Computed values

* TiRuIrIn (#216): PET-OMAD-S (machine-learned potential) (remark: without LO-TO splitting) highest zone-center phonon 217 cm⁻¹
* GeSi2 (#156): PBEsol+SOC calculated smallest direct gap 0.755 eV